Simulation summary

[r²SCAN] Mg solute at the fcc Rh Σ5 (001) twist boundary, on Rh sites, solute coverage 1.38 atoms/nm²: shortest magnesium-rhodium distance = 2.77 Å, Bader charge qB of the Mg impurity = 1.61 e, solute-induced expansion normal to the boundary (relative to the clean boundary) = 0.01 Å